Simulation summary

[hybrid DFT (HSE06)] RuPdGa2 [P4/mmm, tetragonal]: density of states within about 0.2 eV of the Fermi level = 0.176 states/eV per atom, mean Fermi velocity = 9.661 10⁵ m/s
[r2SCAN+SOC] Ta3WMo [C2/m, monoclinic]: density of states within about 0.2 eV of the Fermi level = 0.753 states/eV per atom
[r2SCAN+rVV10] AgCuNiSn [Ama2], (010) surface, 4.5 Å film: density of states within about 0.2 eV of the Fermi level = 0.458 states/eV per atom
[optB88-vdW] Pd8Au2Te [C2/m, monoclinic], (110) surface plane, 11.6 Å slab: density of states within about 0.2 eV of the Fermi level = 0.923 states/eV per atom
[hybrid DFT (HSE06)] Ta4WC5, (100) thin film, thickness ≈ 14 Å, indexed as {211} in the underlying cubic cell, Nb substituted for the outermost Ta: density of states within about 0.2 eV of the Fermi level = 0.370 states/eV per atom
[hybrid DFT (HSE06)] V3CrAl2C2 [P3m1, trigonal]: density of states within about 0.2 eV of the Fermi level = 0.414 states/eV per atom
[AM05] LaScZn2 [P4/mmm]: density of states within about 0.2 eV of the Fermi level = 1.032 states/eV per atom, mean Fermi velocity = 2.734 10⁵ m/s
[DFT (r2SCAN)] Hf2TiGa2 [P4/mbm, tetragonal], (100) surface plane, 6.9 Å slab: density of states within about 0.2 eV of the Fermi level = 0.586 states/eV per atom, spin polarisation near the Fermi level = -6.12 %, largest spin moment on one atom = 1.190 μB
[vdW-DF2] RhCo5Ni2 [Pmmn, orthorhombic], (100) surface plane, 10.1 Å slab: density of states within about 0.2 eV of the Fermi level = 0.948 states/eV per atom, spin polarisation near the Fermi level = -64.14 %, largest spin moment on one atom = 1.784 μB
[DFT (PBEsol)] NiNb2S4Se2 [C2/m], sheet, 2 layers: density of states within about 0.2 eV of the Fermi level = 0.191 states/eV per atom
[DFT (LDA)] TiCo2Al [Imm2], (100) surface, 9.2 Å film (remark: doubtful: a missing or small moment may come from starting with too little spin, or none): density of states within about 0.2 eV of the Fermi level = 0.977 states/eV per atom
[r2SCAN+SOC] NbSn [Cmcm, orthorhombic], (010) surface plane, 10.2 Å slab: density of states within about 0.2 eV of the Fermi level = 0.764 states/eV per atom